Computed values

With PBEsol, we obtain for Au2 Ga1 Y2 [Cmmm] a density of electronic states g(E) within roughly 0.2 eV on either side of the Fermi level of 0.609 states/eV per atom, a VRH shear modulus G of 30.92 GPa, an aggregate Young's modulus Y (VRH) of 82.60 GPa, a Poisson's ratio (Voigt–Reuss–Hill average) of 0.336, a polycrystalline longitudinal sound velocity of 3.558 km s⁻¹ and a transverse acoustic velocity v_T in polycrystalline form of 1.769 km s⁻¹. With r²SCAN, we obtain for Ge4 Ta3 Ti1 Zr4 [I-42m] a volume per atom of 18.5 Å^3/atom. Calculations on Co1 Cu4 Ta1 [F-43m] with PBEsol yield a frequency of the lowest Γ-point optical mode (negative values denote imaginary frequencies) of 80.01 cm^-1. With mBEEF, we obtain for Mg1 Pd3 Sc2 [P4/mmm] (+3.6% uniaxial strain along [110], other dimensions held) an E(ε) − E(0) of 11.63 meV atom⁻¹ and a uniaxial stress (tension positive) of 6.106 GPa. Calculations on MgZn5O6 [P-3m1] (-0.5% uniaxial strain along [0001]) with rigid-ion Morse (force field) yield an E(ε) − E(0) of 0.212 meV atom⁻¹ and a uniaxial stress (tension positive) of -1.480 GPa. Calculations on CuAu-I-type PtMn (+1.5% biaxial strain in the (110) plane) with LDA (VWN) yield a magnetic moment per atom of 0.00 μB per atom. With r²SCAN, we obtain for B1 Ni6 Y2 [Fm-3m] a length of lattice vector a of 7.772 Å, a density of 7.653 g/cm3 and an average nearest-neighbor distance of 2.188 Å. Calculations on ordered NaVBr2.5Cl0.5 [Amm2] with HISS (remark: not the ground state) yield a volume per atom of 30.5 Å^3/atom. With PBEsol+D3(BJ), we obtain for Bi1 F1 Te1 [P3m1] (remark: doubtful: it relaxed to a cell whose proportions differ from the given one's by over 8%) a directional harmonic mean hole mass ⟨1/m_h*⟩⁻¹ of 0.322 mₑ, a VRH shear modulus G of 22.33 GPa, an aggregate Young's modulus Y (VRH) of 58.85 GPa, an elastic stiffness c11 of 120.0 GPa and an elastic stiffness c12 of 58.27 GPa. With r²SCAN, we obtain for In1 Mg1 Pd1 Ti1 [P4mm] (on the lattice of MgTiCuIn) an electron-phonon resistivity at 300 K of 42.7 μΩ-cm. With r2SCAN+SOC, we obtain for Mo1 Pt1 [P-6m2] a volume per atom of 15.2 Å^3/atom. Calculations on ordered Na0.5K0.5Se0.5S0.5 [P3m1] with LDA yield a calculated band gap of 0.32 eV. Calculations on At1 Ca1 H1 O1 [C2/m] with BEEF-vdW yield a volume per atom of 24.0 Å^3/atom. Calculations on GdSc4 [I4/mmm] with PBEsol+SOC yield a density of electronic states g(E) within roughly 0.4 eV on either side of the Fermi level of 1.720 states/eV per atom, a highest spin magnetic moment among all atomic sites of 6.869 Bohr magnetons and a maximum absolute local orbital moment of 0.051 Bohr magnetons. Calculations on Mo1 Ti2 [I4/mmm] with HSE06 yield a frequency of the lowest Γ-point optical mode (negative values denote imaginary frequencies) of 131.6 cm^-1. With PBEsol, we obtain for C3 Mo2 Ti2 [C2/m] (+0.75% biaxial strain in the (001) plane) (remark: without LO-TO splitting) a top zone-centre optical mode of 730 cm^-1.